Simulation summary

Compound & System & Method & Remark & Result \\
\hline
hydrogen-passivated Si(100)-2×1 surface with one hydrogen atom on each dimer atom & etch step (*Si)SiBr3 + HBr(g) → *SiH + SiBr4(g) (HBr breaking the last Si-Si back bond; once the site has reacted with 2 HBr), 1.18 nm² supercell & RPBE//r²SCAN+rVV10 & r2SCAN+rVV10 missed its lab check on barriers; a lower path may exist & activation barrier relative to the adsorbed reactants 2.09 eV; ΔE‡ measured from the separated reactants 2.17 eV; overall activation barrier including desorption (largest uphill energy difference from any state to a later one) 2.17 eV \\
Si$_{0.5}$Ge$_{0.5}$(100)-(2×1) surface, each dimer atom capped by one H & etch step (*Ge)SiF3 + HF(g) → *GeH + SiF4(g) (HF breaking the last Si-Ge back bond; once the site has reacted with 2 HF), site with one Si atom initially bonded to three F (1.58, 1.59, 1.59 Å) and one Ge (2.37 Å), 1.22 nm² surface cell & r²SCAN+rVV10 & this method missed its lab check on barriers; one random arrangement of the alloy & activation barrier relative to the adsorbed state 1.40 eV; energy of the TS referenced to the separated reactants 1.12 eV; reverse barrier from the adsorbed products 2.75 eV \\
α-cristobalite SiO$_{2}$(101) with 4.9 Q3 silanols (single Si-OH) per nm² & reaction O-Hf(NEtMe)3* + Me2NNH2 → O-Hf(NEtMe)2(NHNMe2)* + HNEtMe (co-reactant's ligand exchange; following O-H* + Hf(NEtMe)4 → O-Hf(NEtMe)3* + HNEtMe; the grafted Hf is bonded to one O and one OH of the surface), surface cell area 1.63 nm² & r²SCAN+rVV10 & this method missed its lab check on barriers; a higher saddle may lie on the way; a lower path may exist & activation barrier relative to the adsorbed state 1.30 eV; apparent barrier referenced to separated reactants 0.21 eV; reverse barrier from the adsorbed products 0.58 eV \\
bare Cu(111) & reaction BuCN → C5H8N* + H* (by C-H scission; BuCN = pentanenitrile), 0.88 nm² cell & optB88-vdW//r²SCAN+rVV10 & r2SCAN+rVV10 missed its lab check on barriers & activation energy from the adsorbed state 1.33 eV; transition-state energy referenced to the reactants at infinite separation 0.52 eV \\
hydroxylated m-ZrO$_{2}$($\bar{1}$11) with 4.5 bridging OH groups per nm² & reaction OH* + aniline → NHPh* + H2O (surface group's replacement), surface cell area 1.33 nm² & r²SCAN+rVV10 & not checked against measurements; the barrier may be largely the molecule's release from another site; the product isn't quite the equation's & activation barrier relative to the adsorbed state 0.26 eV; apparent barrier referenced to separated reactants -1.17 eV; reverse barrier from the adsorbed products 0.03 eV; overall barrier height, largest energy difference between any state and a later, higher one, counting desorption 1.49 eV \\
otherwise hydrogen-covered GaN (0001) face with a single Mg atom incorporated at the closest equivalent outermost-layer site not directly bonded to the reaction center & reaction CH3* + H* → CH4(g) (recombinative desorption) at two neighbouring top atoms (Ga-CH3 and Ga-H), θ(H) = 3/4, in-plane cell area 1.05 nm² & RPBE//r²SCAN+rVV10 & r2SCAN+rVV10 missed its lab check on barriers; a higher saddle may lie on the way; a lower path may exist; other bonds change too; the surface rearranged as it relaxed & energy barrier 2.53 eV; reverse barrier from the adsorbed products 2.84 eV \\
hydroxylated ($\bar{1}$11) surface of monoclinic HfO$_{2}$, bearing 2.3 terminal and 2.3 bridging OH groups per square nanometre & reaction O-H* + O-Hf(NMe2)3* → (O)2Hf(NMe2)2* + HNMe2 (later ligand exchange; following O-H* + Hf(NMe2)4 → O-Hf(NMe2)3* + HNMe2; the grafted Hf is bonded to two O of the surface), surface cell area 1.31 nm² & HSE06-D3(BJ)//r²SCAN+rVV10 & r2SCAN+rVV10 missed its lab check on barriers & energy barrier 1.44 eV; reverse barrier from the adsorbed products 0.70 eV; overall barrier height, largest energy difference between any state and a later, higher one, counting desorption 1.84 eV \\
β-Si$_{3}$N$_{4}$(0001) with 6.0 Si-H/nm² and 6.0 NH/nm² & reaction BuSH → SBu* + H* (by S-H scission, opening one of the surface's Si-N bonds; BuSH = butanethiol), 1.50 nm² surface unit cell & HSE06-D3(BJ)//r²SCAN+rVV10 & r2SCAN+rVV10 missed its lab check on barriers; a lower path may exist & activation energy from the adsorbed state 1.86 eV; transition-state energy referenced to the reactants at infinite separation 1.19 eV \\